Computed values

hydroxylated α-Al2O3(0001), with 15.3 bridging OH per nm², reaction O-H* + TiF4 → O-TiF3* + HF (first ligand exchange), 1.37 nm² cell
functional: transition-state theory on r²SCAN+rVV10
remark: this method missed its lab check on barriers
log10 of the rate constant of crossing the barrier in s⁻¹ (from the adsorbed state, 100 °C): 8.8
log10 of the rate constant of crossing the barrier in s⁻¹ (from the adsorbed state, 200 °C): 9.6
log10 of the rate constant of crossing the barrier in s⁻¹ (from the adsorbed state, 300 °C): 10.1
log10 of the rate constant of crossing the barrier in s⁻¹ (from the adsorbed state, 400 °C): 10.5

RhSi (space group P213), B20 structure, in shear on (001) along [100], other stresses relaxed
functional: DFT (r2SCAN)
stiffness of the softest long-wavelength acoustic wave (at 15.8% shear strain): 9.2 GPa

otherwise H-covered Si(001)-2×1 with unrebonded SB steps, reaction Si3H8(g) → SiH(SiH3)2* + H* (dissociative adsorption) at two neighbouring atoms of a step's edge (bare Si and bare Si), 4.73 nm² cell
functional: r²SCAN+rVV10
remark: this method missed its lab check on barriers; a spin crossing wasn't calculated; its electronic state is in doubt
activation barrier (from the adsorbed state): 0.47 eV
transition-state energy (relative to the separated reactants): 0.00 eV
reverse barrier (from an intermediate): 2.48 eV
overall barrier (largest rise from any state to a later one): 0.47 eV

monoclinic HfO2 (space group P21/c), La substitutional on Hf neighboring a S substitutional on O (LaHf–SO), charge 0, spin 1/2, on the O site with 3 Hf at a mean 2.08 Å, about C1 symmetry, nucleus: O with 3 Hf at 2.09 to 2.23 Å and 1 La at 2.42 Å, 3.01 Å from the atom with the most spin
functional: hybrid DFT (HSE06)
remark: this charge is never the stable one
isotropic ¹⁷O hyperfine coupling a: -6.80 MHz
axial ¹⁷O hyperfine coupling b (A∥ = a + 2b): -3.73 MHz
quadrupole coupling eQVzz/h of ¹⁷O: 0.86 MHz
field-gradient asymmetry η: 0.31
net spin on the atom (in its Voronoi cell): 0.026 electrons
net s spin on the atom (in its PAW sphere): 0.001 electrons

InGaZnO4 (space group P2/m), W substitutional on In (WIn), Ga and Zn ordered in rows, charge +2, spin 1/2, on the In site with 6 O at a mean 2.19 Å, about Ci symmetry, nucleus: In with 6 O at 2.13 to 2.30 Å, 3.34 Å from the atom with the most spin, mean of 2 alike
functional: DD-PBE0 on HSE06 geometries
remark: sensitive to the k-mesh
quadrupole coupling eQVzz/h of ¹¹⁵In: 156 MHz
net spin on the atom (in its Voronoi cell): 0.001 electrons

H_i near the o-Hf0.5Zr0.5O2(100)/a-Al2O3 interface, 5.4 Å into the amorphous Al2O3 from interface 2, bonded to 1 O at charge +1, bonded to 2 Al at charge -1
functional: hybrid DFT (HSE06)
remark: one site in one model; its depth differs with its charge; this method missed its lab check; includes rebonding
mass-weighted displacement ΔQ between the charge states (+1/-1): 12.7 amu^½ Å

Si3H8 adsorbed on Ni/Si-terminated NiSi(111) precovered with 1.3 iPr-amd per nm², 1.54 nm² cell, iPr-amd: N,N'-diisopropylacetamidinate
functional: rev-vdW-DF2
remark: this method missed its lab check on clean surfaces; an adsorbed state may be short-lived; only a state on top of the layer, and a chemisorbed one may have been missed; it may split as it lands
adsorption energy (negative if bound): -0.52 eV

(101) surface of α-cristobalite SiO2 with a single-silanol density of 4.9 nm⁻², O atom (in CHO2Ru; bonded to C and Ru; accepting an H bond from O; one of 2 alike) of the adsorbed product of the step O-Ru(C5H5)* + HCOOH → O-Ru(O2CH)* + CpH (earlier: RuCp2 binds at O-H and loses Cp as CpH), coverage 0.61 per nm²
functional: r²SCAN+rVV10
remark: the product may have lower forms
bond length O-C: 1.28 Å
bond length O-Ru: 2.15 Å
hydrogen-bond length from H to its acceptor (accepted from O): 1.74 Å
height above the adsorbate-free surface's top heavy atom: 1.5 Å

vacuum-separated Hf0.5Zr0.5O2 (100) slab containing 6 cation planes and constructed from the non-centrosymmetric orthorhombic structure (space group Pca2_1), polar axis c, Hf and Zr in alternate planes, with 2 × (O added as a peroxide) on each face per 26 Å² cell
functional: PBEsol on r²SCAN+rVV10 geometries
remark: not checked against measurements; the bare film is only metastable
energy change from the bare film (per O added as a peroxide, taking up O2, negative if favorable): 0.234 eV

β-Si3N4(0001) terminated with 6.0 NH2 and 6.0 NH groups per nm², reaction N-H* + CoCp(CO)2 → N-Co(CO)2* + CpH (first ligand exchange), 1.50 nm² cell
functional: transition-state theory on HSE06-D3(BJ)//r²SCAN+rVV10
remark: r2SCAN+rVV10 missed its lab check on barriers
log10 of the rate constant of crossing the barrier in s⁻¹ (from the adsorbed state, 100 °C): -17.1
log10 of the rate constant of crossing the barrier in s⁻¹ (from the adsorbed state, 200 °C): -10.8
log10 of the rate constant of crossing the barrier in s⁻¹ (from the adsorbed state, 300 °C): -6.8
log10 of the rate constant of crossing the barrier in s⁻¹ (from the adsorbed state, 400 °C): -3.9

gaseous Cu(thd), name: (2,2,6,6-tetramethyl-3,5-heptanedionato)copper
functional: G0W0@ωB97X-D3(BJ)//ωB97X-D3(BJ)
remark: not checked against measurements
binding energy of occupied level 19 (counted from the highest, with levels of like energy grouped): 15.6 eV
binding energy of occupied level 20 (counted from the highest, with levels of like energy grouped): 16.0 eV
binding energy of occupied level 21 (counted from the highest, with levels of like energy grouped): 16.5 eV
binding energy of occupied level 22 (counted from the highest, with levels of like energy grouped): 16.7 eV
binding energy of occupied level 23 (counted from the highest, with levels of like energy grouped): 17.5 eV
binding energy of occupied level 24 (counted from the highest, with levels of like energy grouped): 19.2 eV

amorphous 1:3:2 indium-gallium-zinc oxide, O atom (bonded to 2 In and 2 Zn; to 2 In and 1 Ga without the defect; 3.05 Å from the defect) at interstitial H (charge -1; as a hydroxyl; nearest metals Ga at 2.3 Å, Zn at 2.4 Å, Zn at 2.7 Å, In at 2.8 Å and Ga at 2.8 Å)
functional: DFT (r2SCAN)
remark: such values missed their lab check; a learned potential made the glass; metals trap two of the electrons, and in HSE06 such forms are almost never as stable as charge +1; includes a lasting rearrangement of the glass; the sign means little, as η is near 1
quadrupole coupling C_Q of ¹⁷O: -3.74 MHz
field-gradient asymmetry η: 1

Ga-V co-doped m-ZrO2 (P21/c), 9.38 cat% Ga and 9.38 cat% V, stress-free, one quasi-random Zr26Ga3V3O64 cell
functional: hybrid DFT (HSE06)
remark: not checked against measurements
computed band gap (counting any defect levels): 3.8 eV

extra Mo atom in amorphous SiOₓ with x = 1.75, charge +2, mean over cells' lowest sites
functional: DFT (r2SCAN)
remark: this method missed its lab check; the glass is a bond-switching model
distance from Mo to its nearest atom: 2.15 Å

amorphous Ga-Zn-O with Ga:Zn = 1:1, O atom (bonded to 2 Ga and 2 Zn; to 2 Ga and 1 Zn without the defect; 3.59 Å from the defect) at an O vacancy (charge +2; the missing O was bonded to 2 Ga and 1 Zn; nearest metals Zn at 2.1 Å, Ga at 2.1 Å, Ga at 2.5 Å, Ga at 3.1 Å and Ga at 3.7 Å)
functional: HSE06 on r²SCAN geometries
remark: such values missed their lab check; a learned potential made the glass; includes a lasting rearrangement of the glass
quadrupole coupling C_Q of ¹⁷O: 2.75 MHz

Ga vacancy near the interface of a HfO2 layer on a GaN(0001) substrate, 0.9 Å into the GaN from interface 1, the Ga face, (0001), of GaN against HfO2, at a site bonded to 3 N + 1 O
functional: TASK
remark: one site in one model; a metastable level in HSE06; the same calculation in HSE06 missed its lab check
transition level above valence band of GaN (-1/-2): 1.08 eV